Simulation summary

According to r²SCAN ΔSCF on r²SCAN+rVV10 geometries, an Al atom (in C9H23Al2O2; bonded to 2 O and C, and to O of the surface) of the adsorbed product of the step O-SiMe3* + [AlMe2(OiPr)]2 → O-Al2Me3(OiPr)2* + SiMe4 (earlier: SiMe3(NMe2) binds at O-H and loses NMe2 as HNMe2) on (101) face of alpha-cristobalite SiO₂ carrying 4.9 hydroxyls per square nanometre as single silanols (adsorbate coverage of 0.61 per nm²) (remark: not checked against measurements; the product may have lower forms) has a core-level Al 2p3/2 binding-energy shift (relative to Al bonded to 2 O and 2 C in gaseous [AlMe2(OiPr)]2) of 0.67 eV, an initial-state part of the Al 2p3/2 shift (relative to Al bonded to 2 O and 2 C in gaseous [AlMe2(OiPr)]2) of 1.11 eV and a final-state (screening) part of the Al 2p3/2 shift (relative to Al bonded to 2 O and 2 C in gaseous [AlMe2(OiPr)]2) of -0.44 eV.
According to HSE06 ΔSCF on r²SCAN+rVV10 geometries, a surface Al atom (bonded to 2 F and O, and to C of the adsorbate; level with the adsorbate-free surface's top heavy atom) beside reacted InMe3 (split into C2H6In (on F) and CH3 (on Al)) on F-terminated amorphous Al₂O₃ (7.2 F nm⁻²) (adsorbate coverage of 0.90 per nm²) (remark: its lab check passed, but had no case like this; one small patch, and a learned potential made the glass; the surface is metastable, as it has a lower form; other products may be lower) has a binding energy offset of the aluminum 2p3/2 photoemission peak from the substrate's own peak of 0.01 eV.